Computed values

Compound	Symmetry	Theory	Result
WCrCoIr	Pmmm	r2SCAN meta-GGA	m(W) -0.29 Bohr magnetons; m(Cr) 2.05 Bohr magnetons; m(Co) -0.92 Bohr magnetons
Zr2FeIr9	P4/mmm	r2SCAN meta-GGA	m(Fe) 3.27 Bohr magnetons
NiSbO4	I41md	r2SCAN+U	m(Ni) 1.23 Bohr magnetons
Ca₁₂Ni₆In	Im3̄	r2SCAN meta-GGA	m(Ni) 0.26 Bohr magnetons; m(In) 0.13 Bohr magnetons
LaFe2Al3	P6/mmm	r2SCAN meta-GGA	m(La) 0.06 Bohr magnetons; m(Fe) 2.70 Bohr magnetons; m(Al) -0.04 Bohr magnetons
La2RhIr3As4	P-4m2	r2SCAN meta-GGA	m(Rh) 0.33 Bohr magnetons
Cu₂NiTi₃(PO₄)₆	P1	r2SCAN+U	m(Ni) -1.72 Bohr magnetons
Ca₂TiRuO₆	P2₁/c	r2SCAN meta-GGA	m(Ti) -0.06 Bohr magnetons; m(Ru) 1.13 Bohr magnetons
Rb₂KEuCl₆	R3̄m	r2SCAN+rVV10	m(Eu) 6.10 Bohr magnetons; m(Cl) -0.03 Bohr magnetons
CsV₂I₈	P1̄	r2SCAN+U+rVV10	m(V) 1.72 Bohr magnetons
Tc(HF2)F4	P-1	r2SCAN+rVV10	m(Tc) 1.05 Bohr magnetons
Ca8PdZn2	C2/m	r2SCAN meta-GGA	m(Zn) 0.04 Bohr magnetons
VMoCo₆	P6̄m2	r2SCAN meta-GGA	m(V) -1.00 Bohr magnetons; m(Mo) -0.39 Bohr magnetons
Na2U2HfS6	C2/m	r2SCAN meta-GGA	m(U) 2.46 Bohr magnetons; m(Hf) 0.14 Bohr magnetons
Ti₄CrIn₃	P4/mmm	r2SCAN meta-GGA	m(Cr) -0.87 Bohr magnetons
Fr2CoCrS4	Fddd	r2SCAN+rVV10	m(Co) 2.16 Bohr magnetons; m(Cr) -1.69 Bohr magnetons; m(S) 0.11 Bohr magnetons